Computed values

When solid Cr(C5H4Me)2 (molecular crystal, space group P21/c, 4 formula units per primitive cell) is calculated with rev-vdW-DF2 (remark: this method missed its lab check on differences between like compounds; melting and decomposition are ignored; this method overstates metal-organics' vapor pressures, on average over tenfold; this functional's sublimation energies depend on the pseudopotentials), the log10 of the 25 °C saturation vapor pressure in Pa is 0.1, the log10 of the 75 °C saturation vapor pressure in Pa is 2.3, the log10 of the 125 °C saturation vapor pressure in Pa is 4.0 and the temperature for a sublimation pressure of 1 Torr is 343 K.
We ran r²SCAN-D4//rev-vdW-DF2 on solid Mn(C9H9S)(CO)3 (molecular crystal, space group P21/m, 2 formula units per primitive cell) (remark: the same calculation in rev-vdW-DF2 missed its lab check on differences between like compounds; melting and decomposition are ignored; this method overstates metal-organics' vapor pressures, on average over tenfold) and found that its log10 of the 25 °C saturation vapor pressure in Pa is -0.5, its log10 of the 50 °C saturation vapor pressure in Pa is 0.8, its log10 of the 100 °C saturation vapor pressure in Pa is 3.0, its log10 of the 150 °C saturation vapor pressure in Pa is 4.6 and its temperature for a sublimation pressure of 1 Torr is 352 K.
We ran r²SCAN+rVV10//rev-vdW-DF2 on solid Cd2(S2CNEt2)4 (P21/c molecular crystal with 2 formula units in the primitive unit cell) (remark: the same calculation in rev-vdW-DF2 missed its lab check on differences between like compounds; melting and decomposition are ignored) and found that its log10 of the 200 °C saturation vapor pressure in Pa is -0.6.